First-principles data

amorphous InGaZnO4, O atom (bonded to 2 In and 2 Ga at 2.06 to 2.42 Å), defect-free, quenched sample 1; HSE06 on r²SCAN geometries (remark: such values missed their lab check; a learned potential made the glass); quadrupole coupling C_Q of ¹⁷O 3.70 MHz